At the r²SCAN level, substitutional Re on the Al site (Re_{Al}) in alpha-aluminium oxide (net spin 2 μB at charge 0 and 1 μB at charge -1) (remark: a lower electronic state was found; the carrier changes its orbital on the way; from an extrapolated curve; such barriers missed their lab check, and real ones can be far lower) shows a classical capture barrier from the configuration-coordinate curves (electron capture at charge 0) of 0.13 eV. According to HSE, interstitial C (C_{i}) in 3C-carborundum (net spin 1 μB at charge +1 and 2 μB at charge 0) (remark: the spin is unsure; from an extrapolated curve; such barriers missed their lab check, and real ones can be far lower) has a classical capture barrier from the configuration-coordinate curves (hole capture at charge 0) of 0.78 eV. According to r²SCAN, an As–B defect pair (As_{N}–B_{Ga}) in wurtzite gallium(III) nitride (net spin 0 μB at charge +2 and 1 μB at charge +1) (remark: one charge would lose its carrier to a band; from an extrapolated curve; such barriers missed their lab check, and real ones can be far lower) has a classical capture barrier from the configuration-coordinate curves (electron capture at charge +2) of 0.12 eV. According to DD-r2SCAN, substitutional Tc on the Al site (Tc_{Al}) in wurtzite aluminium nitride (net spin 4 μB at charge 0 and 5 μB at charge -1, in a metastable form at charge 0) (remark: such barriers missed their lab check, and real ones can be far lower) has a classical capture barrier from the configuration-coordinate curves (electron capture at charge 0) of 0.83 eV, a Marcus capture barrier (electron capture at charge 0) of 0.84 eV and a Marcus capture barrier (hole capture at charge -1) of 2.35 eV. According to HISS, substitutional Ni on the Ti site (Ni_{Ti}) in anatase titania (net spin 2 μB at charge +2 and 1 μB at charge +1) (remark: the same atoms are lower as another defect; from an extrapolated curve; such barriers missed their lab check, and real ones can be far lower) has a classical capture barrier from the configuration-coordinate curves (electron capture at charge +2) of 0.82 eV. According to r²SCAN, Ge on Si's site next to interstitial N in diamond cubic Si [Fd-3m] (net spin 1 μB at charge 0 and 0 μB at charge -1, in a metastable form at charge 0) (remark: from an extrapolated curve; such barriers missed their lab check, and real ones can be far lower) has a classical capture barrier from the configuration-coordinate curves (hole capture at charge -1) of 0.04 eV. According to DD-r2SCAN, Fe on Hf's site in HfZrO4 [Pc] (net spin 5 μB at charge -1 and 4 μB at charge -2) (remark: the host also self-traps holes; such barriers missed their lab check, and real ones can be far lower) has a classical capture barrier from the configuration-coordinate curves (hole capture at charge -2) of 2.36 eV and a Marcus capture barrier (hole capture at charge -2) of 2.01 eV. According to r²SCAN, a Zn–vacancy defect pair (Zn_{Ga}–Va_{As}) in zinc-blende gallium(III) arsenide (net spin 1 μB at charge -1 and 0 μB at charge -2) (remark: one charge is never the lowest (negative U); one vibration describes it poorly; such barriers missed their lab check, and real ones can be far lower) has a classical capture barrier from the configuration-coordinate curves (electron capture at charge -1) of 0.09 eV, a Marcus capture barrier (electron capture at charge -1) of 0.05 eV and a Marcus capture barrier (hole capture at charge -2) of 0.13 eV. At the HISS level, Ag on Si's site in alpha-quartz SiO2 [P3221] (net spin 1 μB at charge -2 and 0 μB at charge -3, in a metastable form at charge -3) (remark: an unsure charge correction; the carrier changes its orbital on the way; one vibration describes it poorly; such barriers missed their lab check, and real ones can be far lower) shows a classical capture barrier from the configuration-coordinate curves (electron capture at charge -2) of 0.06 eV and a Marcus capture barrier (electron capture at charge -2) of 0.00 eV. According to HSE, a B–vacancy defect pair (B_{Si}–Va_{N}) in beta-trisilicon tetranitride [P63/m, No. 176] (on the N site with 3 Si neighbours at a mean 1.73 Å, net spin 0 μB at charge 0 and 1 μB at charge -1) (remark: one charge is never the lowest (negative U); from an extrapolated curve; such barriers missed their lab check, and real ones can be far lower) has a classical capture barrier from the configuration-coordinate curves (electron capture at charge 0) of 0.01 eV. According to HSE, Rh on Ga's site in zinc-blende GaP [F-43m] (net spin 2 μB at charge 0 and 3 μB at charge -1, in a metastable form at charge 0) (remark: from an extrapolated curve; such barriers missed their lab check, and real ones can be far lower) has a classical capture barrier from the configuration-coordinate curves (electron capture at charge 0) of 2.01 eV and a classical capture barrier from the configuration-coordinate curves (hole capture at charge -1) of 0.85 eV. At the HSE level, substitutional Bi on the Y site (Bi_{Y}) in cubic yttrium(III) oxide (on the Y site with 6 O neighbours at a mean 2.28 Å, net spin 0 μB at charge +2 and 1 μB at charge +1) (remark: one charge is never the lowest (negative U); from an extrapolated curve; such barriers missed their lab check, and real ones can be far lower) shows a classical capture barrier from the configuration-coordinate curves (electron capture at charge +2) of 1.22 eV. According to DD-r2SCAN, Mg on Hf's site next to Ti on Hf's site in monoclinic HfO2 [P21/c] (net spin 0 μB at charge -2 and 1 μB at charge -3) (remark: the pair isn't bound at some charges; such barriers missed their lab check, and real ones can be far lower) has a classical capture barrier from the configuration-coordinate curves (electron capture at charge -2) of 0.13 eV and a Marcus capture barrier (electron capture at charge -2) of 0.14 eV. At the DD-r2SCAN level, substitutional P on the O site (P_{O}) in β-gallia (on the O site with 3 Ga neighbours at a mean 1.87 Å, net spin 1 μB at charge +2 and 0 μB at charge +1, in a metastable form at charge +2) (remark: one charge is never the lowest (negative U); such barriers missed their lab check, and real ones can be far lower) shows a classical capture barrier from the configuration-coordinate curves (electron capture at charge +2) of 1.15 eV and a Marcus capture barrier (electron capture at charge +2) of 1.47 eV. According to HISS, substitutional Mg on the Ge site (Mg_{Ge}) in alpha-quartz germanium oxide (net spin 1 μB at charge +1 and 0 μB at charge 0) (remark: it has rearranged away from the named sites; the same atoms are lower as another defect; from an extrapolated curve; such barriers missed their lab check, and real ones can be far lower) has a classical capture barrier from the configuration-coordinate curves (hole capture at charge 0) of 0.15 eV.